Calculated properties

Task: estimate the r2SCAN meta-GGA result for a nearest-neighbor H$_{i}$–Ca$_{Zr}$ pair in monoclinic zirconium dioxide (P2$_{1}$/c, No. 14) (charge-state-specific ground-state geometry) (remark: the pair may not be bound; not checked against measurements).
Answer: lowest eigenvalue of the elastic dipole tensor in charge state -3, with the Fermi level at the VBM (positive for lattice expansion) 8.3 eV, second-largest principal value of the elastic dipole tensor P$_{ij}$ at q = -3 with the Fermi level at the valence band edge (positive sign for expansion) 12.2 eV and largest principal elastic dipole component, q = -3, Fermi level referenced to and set at the VBM (positive sign for lattice dilation) 23.2 eV

Task: estimate the HSE06 hybrid DFT result for a nearest-neighbor Y$_{Hf}$–Mg$_{Hf}$ pair in polar orthorhombic hafnia (Pca2$_{1}$, No. 29) (charge-state-specific ground-state geometry) (remark: not checked against measurements).
Answer: lowest eigenvalue of the elastic dipole tensor in charge state -1, with the Fermi level at the VBM (positive for lattice expansion) -0.1 eV, second-largest principal value of the elastic dipole tensor P$_{ij}$ at q = -1 with the Fermi level at the valence band edge (positive sign for expansion) 14.6 eV and largest principal elastic dipole component, q = -1, Fermi level referenced to and set at the VBM (positive sign for lattice dilation) 18.0 eV

Task: estimate the RPBE result for Re on Au's site next to a vacancy of Au in Au (Fm-3m) (in the lowest form on its migration path) (remark: the same calculation in PBEsol missed its lab check).
Answer: algebraically smallest eigenvalue of P$_{ij}$, the elastic dipole tensor (positive if the crystal expands) -8.2 eV, intermediate eigenvalue of the elastic dipole tensor (positive for lattice expansion) -7.6 eV and largest principal value of the elastic dipole tensor (positive for lattice expansion) -7.6 eV

Task: estimate the DD-r2SCAN result for Mg on Sc's site next to interstitial H in cubic Sc2O3 (Ia-3) (in its lowest form at each charge) (remark: not checked against measurements).
Answer: lowest principal value of the force dipole tensor at defect charge q = 0 (positive when it dilates the crystal) -3.3 eV, P$_{2}$ (q = 0), elastic dipole tensor eigenvalue with P$_{1}$ ≤ P$_{2}$ ≤ P$_{3}$ (positive for expansion) 0.1 eV and largest principal value of the elastic dipole tensor in charge state 0 (positive for lattice expansion) 2.2 eV

Q: What does DD-r2SCAN give for a nearest-neighbor O$_{N}$–Mn$_{Ga}$ pair in gallium nitride (GaN) (charge-state-specific ground-state geometry) (remark: not checked against measurements)?
A: The lowest principal value of the force dipole tensor at defect charge q = 0 (positive when it dilates the crystal) is 4.5 eV, the P$_{2}$ (q = 0), elastic dipole tensor eigenvalue with P$_{1}$ ≤ P$_{2}$ ≤ P$_{3}$ (positive for expansion) is 5.2 eV and the largest principal value of the elastic dipole tensor in charge state 0 (positive for lattice expansion) is 5.9 eV.

Q: What does HSE06 hybrid DFT give for a nearest-neighbor V$_{Ga}$–Te$_{As}$ pair in gallium arsenide (GaAs) (charge-state-specific ground-state geometry) (remark: the spin is unsure)?
A: The lowest principal value of the force dipole tensor at defect charge q = 0 (positive when it dilates the crystal) is -2.2 eV, the P$_{2}$ (q = 0), elastic dipole tensor eigenvalue with P$_{1}$ ≤ P$_{2}$ ≤ P$_{3}$ (positive for expansion) is -1.9 eV and the largest principal value of the elastic dipole tensor in charge state 0 (positive for lattice expansion) is 2.0 eV.

Task: estimate the HSE06 hybrid DFT result for a nearest-neighbor Y$_{Ca}$–Na$_{Ca}$ pair in cubic calcium fluoride (charge-state-specific ground-state geometry) (remark: the supercell may bias an open shell's anisotropy; not checked against measurements).
Answer: lowest eigenvalue of the elastic dipole tensor in charge state +1, with the Fermi level at the VBM (positive for lattice expansion) -1.8 eV, second-largest principal value of the elastic dipole tensor P$_{ij}$ at q = +1 with the Fermi level at the valence band edge (positive sign for expansion) 2.5 eV and largest principal elastic dipole component, q = +1, Fermi level referenced to and set at the VBM (positive sign for lattice dilation) 3.1 eV

Task: estimate the DD-r2SCAN result for a nearest-neighbor P$_{Si}$–Cl$_{C}$ pair in 4H-silicon carbide (charge-state-specific ground-state geometry) (remark: not checked against measurements).
Answer: lowest principal value of the force dipole tensor at defect charge q = 0 (positive when it dilates the crystal) 12.6 eV, P$_{2}$ (q = 0), elastic dipole tensor eigenvalue with P$_{1}$ ≤ P$_{2}$ ≤ P$_{3}$ (positive for expansion) 18.1 eV and largest principal value of the elastic dipole tensor in charge state 0 (positive for lattice expansion) 23.3 eV

Q: What does HSE06 hybrid DFT give for a B$_{i}$ center in cubic zinc sulphide (in the energetically most favorable arrangement on its migration route) (remark: a rival form or path lies close; not checked against measurements)?
A: The lowest eigenvalue of the elastic dipole tensor in charge state -1, with the Fermi level at the VBM (positive for lattice expansion) is 7.4 eV, the second-largest principal value of the elastic dipole tensor P$_{ij}$ at q = -1 with the Fermi level at the valence band edge (positive sign for expansion) is 7.8 eV and the largest principal elastic dipole component, q = -1, Fermi level referenced to and set at the VBM (positive sign for lattice dilation) is 11.1 eV.

Q: What does r2SCAN meta-GGA give for a nearest-neighbor Ge$_{C}$–Be$_{C}$ pair in cubic diamond (carbon) (charge-state-specific ground-state geometry)?
A: The lowest eigenvalue of the elastic dipole tensor in charge state -1, with the Fermi level at the VBM (positive for lattice expansion) is 24.0 eV, the second-largest principal value of the elastic dipole tensor P$_{ij}$ at q = -1 with the Fermi level at the valence band edge (positive sign for expansion) is 44.4 eV and the largest principal elastic dipole component, q = -1, Fermi level referenced to and set at the VBM (positive sign for lattice dilation) is 44.4 eV.

Task: estimate the r2SCAN meta-GGA result for a nearest-neighbor Pt$_{Si}$–In$_{Si}$ pair in silicon (Si) (charge-state-specific ground-state geometry) (remark: the spin is unsure).
Answer: lowest eigenvalue of the elastic dipole tensor in charge state -1, with the Fermi level at the VBM (positive for lattice expansion) -1.2 eV, second-largest principal value of the elastic dipole tensor P$_{ij}$ at q = -1 with the Fermi level at the valence band edge (positive sign for expansion) 1.3 eV and largest principal elastic dipole component, q = -1, Fermi level referenced to and set at the VBM (positive sign for lattice dilation) 17.0 eV

Q: What does DFT (PBEsol) give for a nearest-neighbor V$_{O}$–S$_{O}$ pair in rhombohedral perovskite LAO (in the energetically most favorable arrangement on its migration route) (remark: rough, as the host's stress is far from linear; a rival form or path lies close; not checked against measurements)?
A: The lowest eigenvalue of the elastic dipole tensor in charge state +2, with the Fermi level at the VBM (positive for lattice expansion) is 13.9 eV, the second-largest principal value of the elastic dipole tensor P$_{ij}$ at q = +2 with the Fermi level at the valence band edge (positive sign for expansion) is 18.9 eV and the largest principal elastic dipole component, q = +2, Fermi level referenced to and set at the VBM (positive sign for lattice dilation) is 26.1 eV.

Q: What does HSE06 hybrid DFT give for a nearest-neighbor Si$_{Al}$–La$_{Al}$ pair in sapphire (aluminum oxide) (charge-state-specific ground-state geometry) (remark: not checked against measurements)?
A: The lowest eigenvalue of the elastic dipole tensor in charge state -1, with the Fermi level at the VBM (positive for lattice expansion) is 30.0 eV, the second-largest principal value of the elastic dipole tensor P$_{ij}$ at q = -1 with the Fermi level at the valence band edge (positive sign for expansion) is 50.8 eV and the largest principal elastic dipole component, q = -1, Fermi level referenced to and set at the VBM (positive sign for lattice dilation) is 57.4 eV.

Task: estimate the r2SCAN meta-GGA result for a nearest-neighbor Si$_{Al}$–Sc$_{Al}$ pair in aluminum nitride (AlN) (charge-state-specific ground-state geometry) (remark: not checked against measurements).
Answer: lowest eigenvalue of the elastic dipole tensor in charge state -1, with the Fermi level at the VBM (positive for lattice expansion) 5.8 eV, second-largest principal value of the elastic dipole tensor P$_{ij}$ at q = -1 with the Fermi level at the valence band edge (positive sign for expansion) 13.2 eV and largest principal elastic dipole component, q = -1, Fermi level referenced to and set at the VBM (positive sign for lattice dilation) 16.8 eV

Q: What does r2SCAN meta-GGA give for a nearest-neighbor W$_{In}$–Ga$_{In}$ pair in bixbyite indium(III) oxide (Ia-3, No. 206) (charge-state-specific ground-state geometry) (remark: not checked against measurements)?
A: The lowest eigenvalue of the elastic dipole tensor in charge state +3, with the Fermi level at the VBM (positive for lattice expansion) is -8.2 eV, the second-largest principal value of the elastic dipole tensor P$_{ij}$ at q = +3 with the Fermi level at the valence band edge (positive sign for expansion) is -7.5 eV and the largest principal elastic dipole component, q = +3, Fermi level referenced to and set at the VBM (positive sign for lattice dilation) is -6.5 eV.

Q: What does HSE06 hybrid DFT give for a Si$_{i}$ center in boron nitride (BN) (F-43m, No. 216) (in the energetically most favorable arrangement on its migration route) (remark: a rival form or path lies close; not checked against measurements)?
A: The lowest eigenvalue of the elastic dipole tensor in charge state +2, with the Fermi level at the VBM (positive for lattice expansion) is 36.0 eV, the second-largest principal value of the elastic dipole tensor P$_{ij}$ at q = +2 with the Fermi level at the valence band edge (positive sign for expansion) is 37.2 eV and the largest principal elastic dipole component, q = +2, Fermi level referenced to and set at the VBM (positive sign for lattice dilation) is 63.7 eV.

Task: estimate the HSE06 hybrid DFT result for a nearest-neighbor F$_{i}$–Zr$_{Si}$ pair in α-quartz silica (P3$_{2}$21, No. 154) (charge-state-specific ground-state geometry) (remark: the supercell may bias an open shell's anisotropy; not checked against measurements).
Answer: lowest principal value of the force dipole tensor at defect charge q = 0 (positive when it dilates the crystal) -0.6 eV, P$_{2}$ (q = 0), elastic dipole tensor eigenvalue with P$_{1}$ ≤ P$_{2}$ ≤ P$_{3}$ (positive for expansion) 6.9 eV and largest principal value of the elastic dipole tensor in charge state 0 (positive for lattice expansion) 10.5 eV

Task: estimate the r2SCAN meta-GGA result for Cd on Ge's site in diamond-cubic Ge (Fd-3m) (in its lowest form at each charge).
Answer: lowest principal value of the force dipole tensor at defect charge q = 0 (positive when it dilates the crystal) 2.4 eV, P$_{2}$ (q = 0), elastic dipole tensor eigenvalue with P$_{1}$ ≤ P$_{2}$ ≤ P$_{3}$ (positive for expansion) 2.4 eV and largest principal value of the elastic dipole tensor in charge state 0 (positive for lattice expansion) 9.9 eV

Q: What does DD-r2SCAN give for a nearest-neighbor Sn$_{Ga}$–Mg$_{Ga}$ pair in beta-gallium(III) oxide (charge-state-specific ground-state geometry) (remark: the supercell may bias an open shell's anisotropy; not checked against measurements)?
A: The lowest eigenvalue of the elastic dipole tensor in charge state +1, with the Fermi level at the VBM (positive for lattice expansion) is 9.9 eV, the second-largest principal value of the elastic dipole tensor P$_{ij}$ at q = +1 with the Fermi level at the valence band edge (positive sign for expansion) is 12.6 eV and the largest principal elastic dipole component, q = +1, Fermi level referenced to and set at the VBM (positive sign for lattice dilation) is 14.8 eV.

Q: What does r2SCAN meta-GGA give for a Rh$_{Sn}$ center in rutile tin dioxide (P4$_{2}$/mnm, No. 136) (charge-state-specific ground-state geometry) (remark: not checked against measurements)?
A: The lowest eigenvalue of the elastic dipole tensor in charge state -1, with the Fermi level at the VBM (positive for lattice expansion) is -3.0 eV, the second-largest principal value of the elastic dipole tensor P$_{ij}$ at q = -1 with the Fermi level at the valence band edge (positive sign for expansion) is -2.3 eV and the largest principal elastic dipole component, q = -1, Fermi level referenced to and set at the VBM (positive sign for lattice dilation) is -1.4 eV.

Task: estimate the r2SCAN meta-GGA result for a nearest-neighbor Si$_{Hf}$–F$_{O}$ pair in hafnon (hafnium silicate) (charge-state-specific ground-state geometry) (remark: not checked against measurements).
Answer: lowest eigenvalue of the elastic dipole tensor in charge state +1, with the Fermi level at the VBM (positive for lattice expansion) -21.3 eV, second-largest principal value of the elastic dipole tensor P$_{ij}$ at q = +1 with the Fermi level at the valence band edge (positive sign for expansion) -7.8 eV and largest principal elastic dipole component, q = +1, Fermi level referenced to and set at the VBM (positive sign for lattice dilation) 7.0 eV

Task: estimate the RPBE result for Ta on Nb's site next to a vacancy of Nb in Nb (Im-3m) (in the lowest form on its migration path) (remark: the same calculation in PBEsol missed its lab check).
Answer: algebraically smallest eigenvalue of P$_{ij}$, the elastic dipole tensor (positive if the crystal expands) -7.9 eV, intermediate eigenvalue of the elastic dipole tensor (positive for lattice expansion) -7.7 eV and largest principal value of the elastic dipole tensor (positive for lattice expansion) -7.5 eV

Q: What does HSE06 hybrid DFT give for a nearest-neighbor V$_{B}$–Zr$_{B}$ pair in cubic boron arsenide (F-43m, No. 216) (in the energetically most favorable arrangement on its migration route) (remark: a rival form or path lies close; not checked against measurements)?
A: The lowest eigenvalue of the elastic dipole tensor in charge state -2, with the Fermi level at the VBM (positive for lattice expansion) is -2.0 eV, the second-largest principal value of the elastic dipole tensor P$_{ij}$ at q = -2 with the Fermi level at the valence band edge (positive sign for expansion) is 23.4 eV and the largest principal elastic dipole component, q = -2, Fermi level referenced to and set at the VBM (positive sign for lattice dilation) is 24.2 eV.

Task: estimate the r2SCAN meta-GGA result for a nearest-neighbor S$_{O}$–Na$_{Zn}$ pair in zinc oxide (ZnO) (charge-state-specific ground-state geometry) (remark: not checked against measurements).
Answer: lowest eigenvalue of the elastic dipole tensor in charge state +3, with the Fermi level at the VBM (positive for lattice expansion) 23.2 eV, second-largest principal value of the elastic dipole tensor P$_{ij}$ at q = +3 with the Fermi level at the valence band edge (positive sign for expansion) 26.2 eV and largest principal elastic dipole component, q = +3, Fermi level referenced to and set at the VBM (positive sign for lattice dilation) 28.4 eV

Q: What does r2SCAN meta-GGA give for Ge-site vanadium in rutile germania (P4$_{2}$/mnm, No. 136) (charge-state-specific ground-state geometry) (remark: the supercell may bias an open shell's anisotropy; not checked against measurements)?
A: The lowest principal value of the force dipole tensor at defect charge q = 0 (positive when it dilates the crystal) is 0.9 eV, the P$_{2}$ (q = 0), elastic dipole tensor eigenvalue with P$_{1}$ ≤ P$_{2}$ ≤ P$_{3}$ (positive for expansion) is 2.5 eV and the largest principal value of the elastic dipole tensor in charge state 0 (positive for lattice expansion) is 4.9 eV.

Task: estimate the HSE06 hybrid DFT result for a nearest-neighbor Ga$_{Hf}$–C$_{O}$ pair in ordered Hf$_{0.5}$Zr$_{0.5}$O$_{2}$ (Pc, No. 7) (alloy with ordered site occupancies, energetically preferred defect structure taken separately for each charge) (remark: not checked against measurements).
Answer: lowest eigenvalue of the elastic dipole tensor in charge state -3, with the Fermi level at the VBM (positive for lattice expansion) 4.4 eV, second-largest principal value of the elastic dipole tensor P$_{ij}$ at q = -3 with the Fermi level at the valence band edge (positive sign for expansion) 16.0 eV and largest principal elastic dipole component, q = -3, Fermi level referenced to and set at the VBM (positive sign for lattice dilation) 21.2 eV

Q: What does r2SCAN meta-GGA give for a nearest-neighbor Ti$_{Si}$–Mg$_{Si}$ pair in β-silicon nitride (charge-state-specific ground-state geometry) (remark: not checked against measurements)?
A: The lowest eigenvalue of the elastic dipole tensor in charge state -2, with the Fermi level at the VBM (positive for lattice expansion) is 20.9 eV, the second-largest principal value of the elastic dipole tensor P$_{ij}$ at q = -2 with the Fermi level at the valence band edge (positive sign for expansion) is 25.0 eV and the largest principal elastic dipole component, q = -2, Fermi level referenced to and set at the VBM (positive sign for lattice dilation) is 36.3 eV.

Q: What does DD-r2SCAN give for B on Be's site next to B on Be's site in wurtzite BeO (P63mc) (in its lowest form at each charge) (remark: not checked against measurements)?
A: The lowest principal value of the force dipole tensor at defect charge q = 0 (positive when it dilates the crystal) is -11.6 eV, the P$_{2}$ (q = 0), elastic dipole tensor eigenvalue with P$_{1}$ ≤ P$_{2}$ ≤ P$_{3}$ (positive for expansion) is -0.1 eV and the largest principal value of the elastic dipole tensor in charge state 0 (positive for lattice expansion) is 21.8 eV.

Q: What does HSE06 hybrid DFT give for an Ag$_{In}$ center in indium phosphide (InP) (charge-state-specific ground-state geometry)?
A: The lowest principal value of the force dipole tensor at defect charge q = 0 (positive when it dilates the crystal) is -4.1 eV, the P$_{2}$ (q = 0), elastic dipole tensor eigenvalue with P$_{1}$ ≤ P$_{2}$ ≤ P$_{3}$ (positive for expansion) is -4.1 eV and the largest principal value of the elastic dipole tensor in charge state 0 (positive for lattice expansion) is 2.2 eV.

Task: estimate the DFT (PBEsol) result for Li on Mg's site next to a vacancy of Mg in MgO (Fm-3m) (in the lowest form on its migration path) (remark: the pair may not be bound; a rival form or path lies close; not checked against measurements).
Answer: lowest eigenvalue of the elastic dipole tensor in charge state -3, with the Fermi level at the VBM (positive for lattice expansion) 4.5 eV, second-largest principal value of the elastic dipole tensor P$_{ij}$ at q = -3 with the Fermi level at the valence band edge (positive sign for expansion) 7.1 eV and largest principal elastic dipole component, q = -3, Fermi level referenced to and set at the VBM (positive sign for lattice dilation) 7.1 eV

Task: estimate the DD-r2SCAN result for Ca on Y's site next to Ca on Y's site in cubic Y2O3 (Ia-3) (in its lowest form at each charge) (remark: the pair may not be bound; not checked against measurements).
Answer: lowest eigenvalue of the elastic dipole tensor in charge state -2, with the Fermi level at the VBM (positive for lattice expansion) 6.1 eV, second-largest principal value of the elastic dipole tensor P$_{ij}$ at q = -2 with the Fermi level at the valence band edge (positive sign for expansion) 6.3 eV and largest principal elastic dipole component, q = -2, Fermi level referenced to and set at the VBM (positive sign for lattice dilation) 7.7 eV

Task: estimate the r2SCAN meta-GGA result for La on Zr's site next to N on O's site in ZrSiO4 (I41/amd) (in its lowest form at each charge) (remark: the pair may not be bound; not checked against measurements).
Answer: lowest eigenvalue of the elastic dipole tensor in charge state -2, with the Fermi level at the VBM (positive for lattice expansion) 28.4 eV, second-largest principal value of the elastic dipole tensor P$_{ij}$ at q = -2 with the Fermi level at the valence band edge (positive sign for expansion) 28.6 eV and largest principal elastic dipole component, q = -2, Fermi level referenced to and set at the VBM (positive sign for lattice dilation) 35.1 eV